Compound, Space group, Method, V/N [A^3/atom]
trigonal titanium tantalum aluminum carbide Ti₃Ta₃Al₂C₄, P3̄m1, r2SCAN, 12.9